Simulation summary

Formula	Space group	Case	Functional	Remark	Result
HZO	Pc	La on the Hf site (LaHf), ordered alloy, ground-state structure in each charge state	DD-r2SCAN	not checked against measurements	lowest eigenvalue of the elastic dipole tensor in charge state -1, with the Fermi level at the VBM (positive for lattice expansion) 16.6 eV; elastic dipole P_mid (intermediate eigenvalue, positive for outward expansion of the crystal), charge -1, EF = VBM 20.2 eV; elastic dipole tensor, max. principal value (q = -1, EF at VBM, > 0 for expansion) 26.3 eV
elementary step NHNH* → 2NH* on the Ir(111) surface	-	-	r2SCAN+rVV10//rev-vdW-DF2	the same calculation in rev-vdW-DF2 missed its lab check	energy barrier for the surface reaction from the adsorbed initial state 1.09 eV; apparent activation energy relative to the gas-phase reactant -1.31 eV
Co(CH2CHCH2)(CO)3* dissociation to Co(CH2CHCH2)(CO)2* + CO* on CoSi2(111)-Si	-	-	r2SCAN+rVV10//rev-vdW-DF2	the same calculation in rev-vdW-DF2 missed its lab check	apparent activation energy relative to the gas-phase reactant -0.52 eV
amorphous HfO2 on amorphous Al2O3	-	O atom (bonded to 1 Al at 1.88 Å and 2 Hf at 2.05 to 2.16 Å; 2.8 Å from the defect's centre; 1.7 Å into the amorphous HfO2 from the interface) at an O vacancy (charge +2; 3.1 Å into the amorphous HfO2 from the interface) in a stack	PBEsol ΔSCF on HSE06 geometries	atoms' shifts narrowly missed their lab check; one small model of the interface	ΔBE(O 1s) vs. the interior mean of defect-free amorphous HfO2 1.21 eV; initial-state O 1s CLS vs. the mean line of the defect-free a-HfO2 interior 0.91 eV; ΔBE(O 1s), final-state component, w.r.t. avg. BE inside defect-free a-HfO2 0.30 eV
AlN(0001), with NH2 on three in four of the top Al atoms and NH3 on the rest, carrying the product of N-H* + Mo(NtBu)2(NMe2)2 → N-Mo(NtBu)2(NMe2)* + HNMe2	-	reaction Mo(NtBu)2(NMe2)* + H2 → MoH(NtBu)(NHtBu)(NMe2)*, 1.00 nm² cell	optB88-vdW//r2SCAN+rVV10	not checked against measurements; the polar slab has an unscreened field; the precursor's own reaction is doubtful	surface reaction barrier starting from the adsorbed state 1.90 eV; ETS − E(separated reactants) 1.77 eV; ΔE, separated reactants → adsorbed products 0.71 eV
alpha-quartz silica	-	Al-Cu pair (Al_Si–Cu_i), charge -1, spin 1/2, about C2 symmetry, nucleus: Al with 4 O at 1.69 to 1.75 Å, part of the defect, 2.7 Å from the atom with the most spin	PBEsol on HSE06 geometries	this charge is never the stable one; the isotropic part lacks core polarization	²⁷Al isotropic hyperfine coupling constant 5.16 MHz; axial part b of the aluminum-27 hyperfine interaction (A∥ = A_iso + 2b) 0.25 MHz
H/Si(001)-(2×1) (fully covered apart from the reacting sites)	-	band of the bend of GeH bonded to Ge and two Si (2 modes per cell) at the reacting site after the step SnH4(g) → SnH3* + H* (at the two atoms of one dimer (bare Ge and bare Ge)), 2.4 nm² per periodic cell	rev-vdW-DF2	the product may have lower forms	intensity-weighted band center in the harmonic approximation 539 cm-1
the reaction SiCl(CH3)2* → SiClCH3* + CH3* on Cu(111)	-	-	r2SCAN+rVV10//rev-vdW-DF2	the same calculation in rev-vdW-DF2 missed its lab check	energy barrier for the surface reaction from the adsorbed initial state 1.17 eV